1. monoclinic ZrO$_2$, substitutional Mn impurity at the Zr site, net spin 4 μB at charge +1 and 3 μB at charge 0: HISS (remark: the spin is unsure; the host also self-traps holes; such barriers missed their lab check, and real ones can be far lower) classical thermal barrier for hole capture from the 1D configuration-coordinate model, starting charge state 0 0.00 eV, nonradiative hole capture barrier in the Marcus approximation, charge state 0 before capture 0.00 eV
2. baddeleyite-type HfO$_2$, substitutional F impurity at the O site complexed with a substitutional Ti impurity at the Hf site, on the O site with 3 Hf neighbours at a mean 2.08 Å, net spin 1 μB at charge 0 and 2 μB at charge -1: r2SCAN (remark: from an extrapolated curve; such barriers missed their lab check, and real ones can be far lower) classical electron trapping barrier from configuration-coordinate potential energy curves, defect charge 0 before capture 0.02 eV, Marcus-theory energy barrier to electron capture, initial charge 0 0.02 eV
3. wurtzite ZnO in P6$_3$mc, hexagonal, substitutional N impurity at the O site complexed with interstitial H, net spin 1 μB at charge +1 and 0 μB at charge 0, in a metastable form at charge +1: HISS (remark: the carrier changes its orbital on the way; one vibration describes it poorly; such barriers missed their lab check, and real ones can be far lower) classical electron trapping barrier from configuration-coordinate potential energy curves, defect charge +1 before capture 0.82 eV, Marcus-theory energy barrier to electron capture, initial charge +1 0.37 eV, nonradiative hole capture barrier in the Marcus approximation, charge state 0 before capture 0.04 eV
4. Si2N2O in Cmc21, Mn on Si's site, net spin 3 μB at charge 0 and 4 μB at charge -1: r2SCAN (remark: from an extrapolated curve; such barriers missed their lab check, and real ones can be far lower) classical electron trapping barrier from configuration-coordinate potential energy curves, defect charge 0 before capture 2.05 eV, classical thermal barrier for hole capture from the 1D configuration-coordinate model, starting charge state -1 0.44 eV
5. hexagonal GeO$_2$, substitutional S impurity at the O site, net spin 0 μB at charge +2 and 1 μB at charge +1, in a metastable form at charge +2: HISS (remark: the same atoms are lower as another defect; a lower electronic state was found; one vibration describes it poorly; such barriers missed their lab check, and real ones can be far lower) classical thermal barrier for hole capture from the 1D configuration-coordinate model, starting charge state +1 0.49 eV, nonradiative hole capture barrier in the Marcus approximation, charge state +1 before capture 0.20 eV
6. beta-Si3N4 in P63/m, Ge on Si's site next to Hf on Si's site, net spin 1 μB at charge -1 and 0 μB at charge -2, in a metastable form at charge -1: r2SCAN (remark: it has rearranged away from the named sites; one charge is never the lowest (negative U); one vibration describes it poorly; such barriers missed their lab check, and real ones can be far lower) classical electron trapping barrier from configuration-coordinate potential energy curves, defect charge -1 before capture 1.73 eV, Marcus-theory energy barrier to electron capture, initial charge -1 0.37 eV, classical thermal barrier for hole capture from the 1D configuration-coordinate model, starting charge state -2 0.95 eV, nonradiative hole capture barrier in the Marcus approximation, charge state -2 before capture 0.19 eV
7. rutile SnO$_2$ in P4$_2$/mnm, tetragonal, substitutional P impurity at the O site, net spin 1 μB at charge +4 and 0 μB at charge +3: HSE06 (remark: it has rearranged away from the named sites; one charge is never the lowest (negative U); the same atoms are lower as another defect; an unsure charge correction; from an extrapolated curve; such barriers missed their lab check, and real ones can be far lower) classical electron trapping barrier from configuration-coordinate potential energy curves, defect charge +4 before capture 0.00 eV, Marcus-theory energy barrier to electron capture, initial charge +4 0.00 eV, nonradiative hole capture barrier in the Marcus approximation, charge state +3 before capture 2.10 eV
8. ZrHfO$_4$ in Pc, monoclinic, substitutional La impurity at the Hf site, net spin 1 μB at charge 0 and 0 μB at charge -1: HISS (remark: the same atoms are lower as another defect; the host also self-traps holes; such barriers missed their lab check, and real ones can be far lower) classical thermal barrier for hole capture from the 1D configuration-coordinate model, starting charge state -1 0.00 eV, nonradiative hole capture barrier in the Marcus approximation, charge state -1 before capture 0.01 eV
9. wurtzite GaN, substitutional B impurity at the Ga site complexed with a substitutional Be impurity at the Ga site, net spin 1 μB at charge 0 and 0 μB at charge -1: r2SCAN (remark: the pair isn't bound at some charges; such barriers missed their lab check, and real ones can be far lower) classical electron trapping barrier from configuration-coordinate potential energy curves, defect charge 0 before capture 0.51 eV
10. ZnGaInO$_4$ in P2/m, monoclinic, substitutional Al impurity at the Ga site complexed with an O self-interstitial, with its cations ordered, net spin 1 μB at charge +1 and 0 μB at charge 0: DD-r2SCAN (remark: such barriers missed their lab check, and real ones can be far lower) classical electron trapping barrier from configuration-coordinate potential energy curves, defect charge +1 before capture 0.22 eV
11. 4H-SiC in P63mc, Be on Si's site next to Mg on Si's site, on the hexagonal site of Si and the hexagonal site of Si, net spin 1 μB at charge -1 and 0 μB at charge -2, in a metastable form at charge -2: DD-r2SCAN (remark: the spin is unsure; from an extrapolated curve; such barriers missed their lab check, and real ones can be far lower) classical electron trapping barrier from configuration-coordinate potential energy curves, defect charge -1 before capture 1.73 eV, classical thermal barrier for hole capture from the 1D configuration-coordinate model, starting charge state -2 0.81 eV
12. theta-Al$_2$O$_3$, Al vacancy defect, on the Al site with 4 O neighbours at a mean 1.77 Å, net spin 2 μB at charge -1 and 1 μB at charge -2, in a metastable form at charge -1: HSE06 (remark: from an extrapolated curve; such barriers missed their lab check, and real ones can be far lower) classical electron trapping barrier from configuration-coordinate potential energy curves, defect charge -1 before capture 2.20 eV, classical thermal barrier for hole capture from the 1D configuration-coordinate model, starting charge state -2 0.08 eV
13. wurtzite BeO in P6$_3$mc, hexagonal, O vacancy defect, net spin 1 μB at charge -1 and 0 μB at charge -2: DD-r2SCAN (remark: one charge is never the lowest (negative U); a lower electronic state was found; such barriers missed their lab check, and real ones can be far lower) classical electron trapping barrier from configuration-coordinate potential energy curves, defect charge -1 before capture 0.01 eV, Marcus-theory energy barrier to electron capture, initial charge -1 0.00 eV
14. cubic Sc$_2$O$_3$ in Ia-3, cubic, substitutional Mg impurity at the Sc site, on the Sc site with 6 O neighbours at a mean 2.12 Å, net spin 1 μB at charge 0 and 0 μB at charge -1, in a metastable form at charge -1: r2SCAN (remark: the same atoms are lower as another defect; such barriers missed their lab check, and real ones can be far lower) classical electron trapping barrier from configuration-coordinate potential energy curves, defect charge 0 before capture 2.07 eV
15. monoclinic Ga$_2$O$_3$, substitutional vanadium impurity at the Ga site, on the Ga site with 6 O neighbours at a mean 2.00 Å, net spin 1 μB at charge +1 and 2 μB at charge 0: HSE06 (remark: the host also self-traps holes; such barriers missed their lab check, and real ones can be far lower) classical thermal barrier for hole capture from the 1D configuration-coordinate model, starting charge state 0 0.51 eV, nonradiative hole capture barrier in the Marcus approximation, charge state 0 before capture 0.46 eV
16. diamond-cubic Ge, As on a lattice site complexed with P on a lattice site, net spin 0 μB at charge +2 and 1 μB at charge +1: r2SCAN (remark: the pair isn't bound at some charges; from an extrapolated curve; such barriers missed their lab check, and real ones can be far lower) classical electron trapping barrier from configuration-coordinate potential energy curves, defect charge +2 before capture 0.14 eV, Marcus-theory energy barrier to electron capture, initial charge +2 0.05 eV, classical thermal barrier for hole capture from the 1D configuration-coordinate model, starting charge state +1 0.05 eV, nonradiative hole capture barrier in the Marcus approximation, charge state +1 before capture 0.05 eV
17. wurtzite AlN, substitutional Sc impurity at the Al site complexed with an Al vacancy defect, net spin 2 μB at charge -1 and 1 μB at charge -2: DD-r2SCAN (remark: from an extrapolated curve; such barriers missed their lab check, and real ones can be far lower) classical electron trapping barrier from configuration-coordinate potential energy curves, defect charge -1 before capture 2.49 eV, classical thermal barrier for hole capture from the 1D configuration-coordinate model, starting charge state -2 1.67 eV
18. quartz (SiO$_2$) in P3$_2$21, trigonal, substitutional F impurity at the O site complexed with an O vacancy defect, net spin 0 μB at charge +1 and 1 μB at charge 0: HISS (remark: one vibration describes it poorly; from an extrapolated curve; such barriers missed their lab check, and real ones can be far lower) classical electron trapping barrier from configuration-coordinate potential energy curves, defect charge +1 before capture 0.11 eV
19. cubic In$_2$O$_3$, substitutional Na impurity at the In site, on the In site with 6 O neighbours at a mean 2.18 Å, net spin 1 μB at charge -1 and 0 μB at charge -2: HSE06 (remark: one charge is never the lowest (negative U); the host also self-traps holes; from an extrapolated curve; such barriers missed their lab check, and real ones can be far lower) classical thermal barrier for hole capture from the 1D configuration-coordinate model, starting charge state -2 0.04 eV, nonradiative hole capture barrier in the Marcus approximation, charge state -2 before capture 0.01 eV
20. diamond cubic Si in Fd-3m, cubic, Au on a lattice site complexed with interstitial Cr, net spin 2 μB at charge +1 and 3 μB at charge 0: r2SCAN (remark: may be a broken-symmetry spin state; from an extrapolated curve; such barriers missed their lab check, and real ones can be far lower) classical electron trapping barrier from configuration-coordinate potential energy curves, defect charge +1 before capture 1.28 eV, classical thermal barrier for hole capture from the 1D configuration-coordinate model, starting charge state 0 0.02 eV
21. rutile TiO$_2$, substitutional F impurity at the O site, net spin 0 μB at charge +1 and 1 μB at charge 0: HISS (remark: depends on the cell's size; from an extrapolated curve; such barriers missed their lab check, and real ones can be far lower) classical electron trapping barrier from configuration-coordinate potential energy curves, defect charge +1 before capture 0.04 eV, Marcus-theory energy barrier to electron capture, initial charge +1 0.04 eV
22. zinc blende ZnS in F-43m, cubic, substitutional Ag impurity at the Zn site, net spin 1 μB at charge 0 and 0 μB at charge -1: HISS (remark: from an extrapolated curve; such barriers missed their lab check, and real ones can be far lower) classical thermal barrier for hole capture from the 1D configuration-coordinate model, starting charge state -1 0.21 eV
23. CuAu-I ordered InGaAs2 in P-4m2, Re on Ga's site, net spin 1 μB at charge +1 and 0 μB at charge 0: HSE06 (remark: such barriers missed their lab check, and real ones can be far lower) classical electron trapping barrier from configuration-coordinate potential energy curves, defect charge +1 before capture 0.06 eV, Marcus-theory energy barrier to electron capture, initial charge +1 0.07 eV, classical thermal barrier for hole capture from the 1D configuration-coordinate model, starting charge state 0 0.45 eV, nonradiative hole capture barrier in the Marcus approximation, charge state 0 before capture 0.40 eV
24. A-La$_2$O$_3$, substitutional C impurity at the La site, net spin 0 μB at charge -1 and 1 μB at charge -2, in a metastable form at charge -1: HSE06 (remark: it has rearranged away from the named sites; one charge is never the lowest (negative U); the same atoms are lower as another defect; the host also self-traps holes; such barriers missed their lab check, and real ones can be far lower) classical thermal barrier for hole capture from the 1D configuration-coordinate model, starting charge state -2 1.84 eV